Calculated properties

1. Ba2SiAs4 (I-42d): r²SCAN+rVV10 ρ 5.00 g/cm^3, E_compound − E_competing phases -20 meV per atom, cohesion energy 3.99 eV atom⁻¹
2. CCl4GdOY3 (No. 156): hybrid DFT (HSE06) calculated smallest valence-to-conduction band separation at the same k-point 0.31 eV
3. LaMo3N5 (No. 28): DFT (r2SCAN) volume per atom 12.3 Å³/atom
4. Mg3Sb4ScTi (No. 143): r²SCAN+rVV10 formation enthalpy -0.59 eV atom⁻¹
5. Y2ScZrO5N (R3m): hybrid DFT (HSE06) calculated band gap E_g 3.23 eV
6. Cu2In2MnO6Zn (No. 6): r²SCAN+U maximum local magnetic moment 3.99 μ_B, magnetization 0.00 T, energetic preference for ferromagnetism over the lowest-lying alternative ordering -56 meV per magnetic atom
7. As4CdIn2Si (No. 121): r²SCAN+rVV10 formation enthalpy -0.27 eV atom⁻¹
8. CoFPZn (No. 36): r²SCAN+rVV10 (remark: the magnetic order is undecided) magnetization M 0.04 μB/atom
9. YMnGe (P4/nmm): DFT (r2SCAN) maximum local magnetic moment 3.78 μ_B, magnetization 0.00 T, magnitude of the spin polarization at the Fermi level 0.00 %, energetic preference for ferromagnetism over the lowest-lying alternative ordering -114.7 meV per magnetic atom
10. IrSe5W (No. 4): r²SCAN+rVV10 volume per atom 22.5 Å³/atom
11. La2Rh3C2 (P21/c): DFT (r2SCAN) magnetization M 0.00 μB/atom
12. MoSi2-type Al2Fe (No. 139): DFT (r2SCAN) magnetization M 0.00 μB/atom